Simulation summary

Q: What does transition-state theory on rev-vdW-DF2//r²SCAN+rVV10 give for the reaction Ru(EtCp)(dmpd) → C14H19Ru* + H* (by C-H scission; Ru(EtCp)(dmpd) = (2,4-dimethylpentadienyl)(ethylcyclopentadienyl)ruthenium) at a full inhibitor layer of 3-hexyne (bound by hexyne → C6H9* + ½ H2; 2.7 per nm²) on clean (111) facet of Cu (1.48 nm² cell, gas at 10 Pa) (remark: not checked against measurements; an unconfirmed saddle; the inhibitors move aside, over an unknown barrier; with estimated vibrations)?
A: The kB T² d ln k/dT for the reaction from the adsorbed state at 250 °C is 1.71 eV, the decadic logarithm of the rate coefficient in s⁻¹ for reaction out of the adsorbed state at 250 °C is -2.4 and the log10 of the reaction probability per impingement at T = 250 °C is -16.9.

Task: estimate the HSE06-D3(BJ)//r²SCAN+rVV10 result for an inhibitor layer of butanethiol (bound by BuSH + OH* → C4H9S* + H2O) on m-HfO2(-111) with surface hydroxyls present as bridging OH (2.3 nm⁻²) and terminal OH (2.3 nm⁻²) (1.31 nm² cell) (remark: r2SCAN+rVV10 missed its lab check on layers' densities and losses; the full layer is unfavourable at 200 °C and 100 Pa).
Answer: saturated surface coverage, with filling stopped when sites run out or the energy gain per further molecule is more than 0.7 eV below that of the first 3.8 molecules per nm²

Task: estimate the transition-state theory on rev-vdW-DF2//r²SCAN+rVV10 result for MoO2Cl2 adsorbed on a full inhibitor layer of aniline (bound by aniline → C6H6N* + ½ H2; 3.5 per nm²) on W(110)-(2×1)-O (0.5 ML, threefold hollow sites) (1.70 nm² cell, gas at 10 Pa) (remark: not checked against measurements; with estimated vibrations).
Answer: log10 of the equilibrium fractional coverage by the intact molecule at 400 °C, ignoring reactions -10.9

Task: estimate the transition-state theory on r²SCAN+rVV10 result for the reaction [C6H6N]* + CCTBA → [C6H6N]Co2(CO)5(C6H10)* + CO (CCTBA = dicobalt hexacarbonyl tert-butylacetylene) at a full inhibitor layer of aniline (bound by aniline → C6H6N* + ½ H2; 4.5 per nm²), less one molecule per cell, on bare TiN(100) surface (1.78 nm² cell, gas at 10 Pa) (remark: not checked against measurements; from a constrained structure, not a true saddle; with estimated vibrations).
Answer: kB T² d ln k/dT for the reaction from the adsorbed state at 250 °C 2.88 eV, log10 of the first-order pre-exponential factor for reaction of the adsorbed species in s⁻¹ at 250 °C 12.9, decadic logarithm of the rate coefficient in s⁻¹ for reaction out of the adsorbed state at 250 °C -14.8 and log10 of the reaction probability per impingement at T = 250 °C -26.5

Task: estimate the transition-state theory on r²SCAN+rVV10 result for the reaction O-H* + Ru(EtCp)2 → O-Ru(EtCp)* + EtCpH (Ru(EtCp)2 = bis(ethylcyclopentadienyl)ruthenium) at a full inhibitor layer of (dimethylamino)dimethyl(octyl)silane (bound by SiMe2(nOct)(NMe2) + H* → SiC10H23* + C2H7N; 2.8 per nm²), less one molecule per cell, on amorphous SiO2 film surface with an areal OH density of 4.1/nm² (1.45 nm² cell, gas at 10 Pa) (remark: not checked against measurements; one patch of a glass that a learned potential made; the reference layer relaxed to a lower form; the separated products may be too high; the slab has a lower form; with estimated vibrations).
Answer: Arrhenius-form activation energy for release of the gaseous product from the surface at 250 °C 1.00 eV, log10(A_des / s⁻¹) for the gaseous product at 250 °C 20.5 and log10 k in s⁻¹ for the product desorption step at 250 °C 10.9

Q: What does transition-state theory on rev-vdW-DF2//r²SCAN+rVV10 give for the reaction Hf(NMe2)4 → C8H23HfN4* + H* (by C-H scission, on the surface's metal atoms; Hf(NMe2)4 = tetrakis(dimethylamido)hafnium) at a full inhibitor layer of (dimethylamino)trimethylsilane (bound by SiMe3(NMe2) → SiC3H9* + C2H6N*; 1.1 per nm²) on Ru(0001) with O adatoms occupying 25% of the hcp hollow sites in a (2×2) array (1.76 nm² cell, gas at 10 Pa) (remark: not checked against measurements; the inhibitors move aside, over an unknown barrier; with estimated vibrations)?
A: The decadic logarithm of the rate coefficient in s⁻¹ for reaction out of the adsorbed state at 250 °C is 0.8.

Q: What does transition-state theory on HSE06-D3(BJ)//r²SCAN+rVV10 give for the reaction [C5H7O2]* + MoCl5 → Cl* + [C5H7O2]MoCl4* at a full inhibitor layer of acetylacetone (enol) (bound by Hacac + OH* → C5H7O2* + H2O; 3.6 per nm²), less one molecule per cell, on amorphous Al2O3 film surface with an areal OH density of 7.2/nm² (1.11 nm² cell, gas at 10 Pa) (remark: not checked against measurements; an unconfirmed saddle; its electronic state is in doubt; one patch of a glass that a learned potential made; the slab has a lower form; with estimated vibrations)?
A: The decadic logarithm of the rate coefficient in s⁻¹ for reaction out of the adsorbed state at 400 °C is -1.8.

Q: What does r²SCAN+rVV10 give for the reaction O-[C6H11]* + HfCl4 → O-HfCl3* + [C6H11]Cl at a full inhibitor layer of 3-hexyne (bound by hexyne + H* → C6H11*; 2.7 per nm²) on amorphous WO3 with 4.1 OH per nm² (a model of tungsten's native oxide) (1.46 nm² cell) (remark: not checked against measurements; from a constrained structure, not a true saddle; one patch of a glass that a learned potential made)?
A: The transition-state level, with the zero of energy at the separated reactants is 1.30 eV and the activation barrier from the adsorbed state is 1.91 eV.

Task: estimate the transition-state theory on optB88-vdW//r²SCAN+rVV10 result for the reaction MoO2Cl2 → MoO2Cl* + Cl* at a full inhibitor layer of butanethiol (bound by BuSH → C4H9S* + ½ H2; 7.0 per nm²), less one molecule per cell, on clean (111) facet of Rh (0.99 nm² cell, gas at 10 Pa) (remark: not checked against measurements; its electronic state is in doubt; r2SCAN+rVV10's magnetism here may be an artefact; the reference layer relaxed to a lower form; with estimated vibrations).
Answer: decadic logarithm of the rate coefficient in s⁻¹ for reaction out of the adsorbed state at 400 °C -2.7

Q: What does transition-state theory on HSE06-D3(BJ)//r²SCAN+rVV10 give for the reaction Si-H* + Hf(NEtMe)4 → Si-Hf(NEtMe)3* + HNEtMe (Hf(NEtMe)4 = tetrakis(ethylmethylamido)hafnium) on Si(100)-(2×1) with one Si–OH and one Si–H per dimer and all Si–OH sites along the same edge of the row (1.18 nm² cell, gas at 10 Pa) (remark: r2SCAN+rVV10 missed its lab check on sticking probabilities; crowded by its periodic images; with estimated vibrations)?
A: The decadic logarithm of the rate coefficient in s⁻¹ for reaction out of the adsorbed state at 250 °C is 4.0.

Task: estimate the transition-state theory on rev-vdW-DF2//r²SCAN+rVV10 result for the reaction N-H* + Hf(OtBu)4 → N-Hf(OtBu)3* + tBuOH (Hf(OtBu)4 = tetrakis(tert-butoxo)hafnium) on amorphous Si3N4 surface with 4.3 F atoms and 4.3 NH groups per nm² (1.16 nm² cell, gas at 10 Pa) (remark: this method missed its lab check on sticking probabilities; crowded by its periodic images; its edge-sharing tetrahedra may be unusually reactive; one patch of a glass that a learned potential made; the slab has a lower form).
Answer: kB T² d ln k/dT for the reaction from the adsorbed state at 250 °C 0.67 eV, decadic logarithm of the rate coefficient in s⁻¹ for reaction out of the adsorbed state at 250 °C 4.9, log10 of the rate constant of the reverse reaction in s⁻¹ at 250 °C 6.7 and log10 of the reaction probability per impingement at T = 250 °C -6.3

Task: estimate the transition-state theory on rev-vdW-DF2//r²SCAN+rVV10 result for the reaction BuSH → SBu* + H* (by S-H scission, on the surface's metal atoms; BuSH = butanethiol) on uncovered cubic TaN(100) in a distorted form (1.54 nm² cell, gas at 10 Pa) (remark: this method missed its lab check on sticking probabilities; a structure isn't fully relaxed; its electronic state is in doubt; the ideal slab's distortion is peculiar to this cell).
Answer: log10 of the site-normalized net reaction rate in s⁻¹ at 150 °C, with competing channels neglected 4.4, log10 of the site-normalized net reaction rate in s⁻¹ at 250 °C, with competing channels neglected 4.4, log10 of the site-normalized net reaction rate in s⁻¹ at 350 °C, with competing channels neglected 4.3 and log10 of the site-normalized net reaction rate in s⁻¹ at 450 °C, with competing channels neglected 4.3

Task: estimate the transition-state theory on rev-vdW-DF2//r²SCAN+rVV10 result for the reaction C4H10O3P* → C4H10O2P* + O* at a full inhibitor layer of butylphosphonic acid (bound by BuPO3H2 → PC4H10O3* + ½ H2; 5.9 per nm²) on bare Mo(110) (1.54 nm² cell) (remark: r2SCAN+rVV10 missed its lab check on layers' densities and losses; a structure isn't fully relaxed; other bonds change too; the products may lie far above their lowest places; with estimated vibrations).
Answer: log10 of the rate constant of the reverse reaction in s⁻¹ at 250 °C -0.5

Task: estimate the transition-state theory on optB88-vdW//r²SCAN+rVV10 result for the reaction C4H9S* + H* → BuSH at a full inhibitor layer of butanethiol (bound by BuSH + OH* → C4H9S* + H2O; 5.8 per nm²) on hydroxyl-covered hexagonal La2O3(0001) (OH coverage 10.0 nm⁻²) (1.20 nm² cell) (remark: r2SCAN+rVV10 missed its lab check on layers' densities and losses; the slab has a lower form; the surface has many forms, and lower ones may exist).
Answer: Arrhenius activation energy Ea,f of the forward step, T = 250 °C 0.55 eV, 250 °C rate constant in the forward direction, as log10(k/s⁻¹) 7.6, log10 of the rate constant of the reverse reaction in s⁻¹ at 250 °C 11.5, Arrhenius-form activation energy for release of the gaseous product from the surface at 250 °C 0.87 eV and log10 k in s⁻¹ for the product desorption step at 250 °C 9.5

Q: What does transition-state theory on rev-vdW-DF2//r²SCAN+rVV10 give for the reaction O-[C3H9Si]* + MoO2Cl2 → O-MoOCl2(O[C3H9Si])* at a full inhibitor layer of (dimethylamino)trimethylsilane (bound by SiMe3(NMe2) + H* → SiC3H9* + C2H7N; 2.8 per nm²), less one molecule per cell, on wurtzite ZnO(0001) surface hydroxylated with 5.6 OH/nm² at bridging sites (1.44 nm² cell, gas at 10 Pa) (remark: not checked against measurements; an unconfirmed saddle; other bonds change too; the polar slab has an unscreened field; with estimated vibrations)?
A: The decadic logarithm of the rate coefficient in s⁻¹ for reaction out of the adsorbed state at 400 °C is -3.4.

Q: What does RPBE//r²SCAN+rVV10 give for the reaction Ru(acac)2(CO)2 → C12H13O6Ru* + H* (by C-H scission; Ru(acac)2(CO)2 = bis(acetylacetonato)dicarbonylruthenium) on clean (0001) facet of Co (1.47 nm² cell) (remark: r2SCAN+rVV10 missed its lab check on barriers; a higher saddle may lie on the way; an unconfirmed saddle; crowded by its periodic images; the adsorbed molecule has a nearly broken bond)?
A: The activation barrier from the adsorbed state is 0.25 eV.